Calculated properties

With LAK on r²SCAN geometries, we obtain for an In atom (with a share of the trapped electrons; neighbours O at 2.01, 2.17 and 2.22 Å; nearest metal In at 2.81 Å; 2.04 Å from the defect) at an O vacancy (charge 0; the missing O was bonded to 3 In and 1 Zn; nearest metals In at 1.5 Å, In at 2.0 Å, In at 2.4 Å, Zn at 2.5 Å and Zn at 3.1 Å) in amorphous InGaZnO4 (a-InGaZnO4) (remark: such values missed their lab check, which had only other elements; a learned potential made the glass) a quadrupole coupling constant C_Q of ¹¹⁵In of -401 MHz and an asymmetry parameter η of the electric field gradient tensor of 0.28.
With LAK on r²SCAN geometries, we obtain for an In atom (bonded to 4 O and 1 H; to 5 O without the defect; 2.06 Å from the defect) at interstitial H (charge -1; as H on metal; nearest metals Zn at 1.6 Å, In at 2.1 Å, Zn at 2.5 Å, Ga at 2.5 Å and Zn at 3.2 Å) in a-In–Ga–Zn–O with cation ratio In:Ga:Zn = 2:1:2 (remark: such values missed their lab check, which had only other elements; a learned potential made the glass; usually not the lowest form at this charge; includes a lasting rearrangement of the glass) a quadrupole coupling constant C_Q of ¹¹⁵In of -184 MHz.
Calculations on an In atom (bonded to 6 O at 2.11 to 2.32 Å) in amorphous In-Ga oxide (In:Ga = 3:1) (defect-free, quenched sample 3) with LAK on r²SCAN geometries (remark: such values missed their lab check, which had only other elements; a learned potential made the glass) yield a quadrupole coupling constant C_Q of ¹¹⁵In of 180 MHz.
With HSE06 on r²SCAN geometries, we obtain for an In atom (bonded to 6 O; 3.66 Å from the defect) at an O vacancy (charge 0; the missing O was bonded to 3 In; nearest metals In at 1.9 Å, In at 2.4 Å, In at 3.1 Å, In at 3.7 Å and In at 3.8 Å) in amorphous In2O3 (a-In2O3) (remark: such values missed their lab check, which had only other elements; a learned potential made the glass; the structure isn't a minimum in HSE06; it may ionize in a larger cell; includes a lasting rearrangement of the glass) a quadrupole coupling constant C_Q of ¹¹⁵In of -162 MHz.
Calculations on an In atom (bonded to 5 O; 2.09 Å from the defect) at an O vacancy (charge +2; the missing O was bonded to 4 In; nearest metals In at 2.1 Å, In at 2.3 Å, In at 2.7 Å, In at 2.9 Å and In at 3.2 Å) in amorphous In-Ga-Zn oxide (In:Ga:Zn = 10:1:1) with DFT-r2SCAN (remark: such values missed their lab check, which had only other elements; a learned potential made the glass) yield a quadrupole coupling constant C_Q of ¹¹⁵In of 295 MHz and an asymmetry parameter η of the electric field gradient tensor of 0.56.
With DFT-r2SCAN, we obtain for an In atom (bonded to 5 O; 3.70 Å from the defect) at an O vacancy (charge 0; the missing O was bonded to 2 In and 1 Ga; nearest metals In at 1.7 Å, In at 1.9 Å, Ga at 2.3 Å, In at 3.3 Å and In at 3.7 Å) in a-In–Ga–Zn–O with cation ratio In:Ga:Zn = 3:1:2 (remark: such values missed their lab check, which had only other elements; a learned potential made the glass; it may ionize in a larger cell) a quadrupole coupling constant C_Q of ¹¹⁵In of -193 MHz and an asymmetry parameter η of the electric field gradient tensor of 0.21.
With LAK on r²SCAN geometries, we obtain for an In atom (bonded to 5 O; 2.85 Å from the defect) at interstitial H (charge -1; as a hydroxyl; nearest metals Ga at 2.6 Å, Ga at 2.6 Å, In at 2.8 Å, Ga at 3.1 Å and Ga at 3.1 Å) in a-In-Ga-O (cation ratio In:Ga = 1:5) (remark: such values missed their lab check, which had only other elements; a learned potential made the glass; metals trap two of the electrons, and in HSE06 such forms are almost never as stable as charge +1) a quadrupole coupling constant C_Q of ¹¹⁵In of 132 MHz.
Calculations on an In atom (neighbours O at 2.08, 2.08, 2.10, 2.12 and 2.19 Å; nearest metal Ga at 3.01 Å; 2.25 Å from the defect) at an O vacancy (charge +2; the missing O was bonded to 3 In and 1 Zn; nearest metals In at 2.3 Å, In at 2.4 Å, In at 2.4 Å, Zn at 2.7 Å and Ga at 3.6 Å) in amorphous In-Ga-Zn oxide (In:Ga:Zn = 4:1:1) with HSE06 on r²SCAN geometries (remark: such values missed their lab check, which had only other elements; a learned potential made the glass; includes a lasting rearrangement of the glass) yield a quadrupole coupling constant C_Q of ¹¹⁵In of 243 MHz and an asymmetry parameter η of the electric field gradient tensor of 0.53.